Within RPBE, interstitial C in PtSi in Pnma (remark: not checked against measurements; the crystal distorts easily, so it may depend on the cell; a host atom left its site as it relaxed; may depend on the cell's size) is found to have a formation energy relative to the most stable C site in the extreme Pt-rich limit, where a native defect has zero formation energy of 1.19 eV, a formation energy relative to the most stable C site in the extreme Si-rich limit, where a native defect has zero formation energy of 1.76 eV and a ΔE_f relative to the most stable C site (midpoint chemical potentials) of 1.48 eV.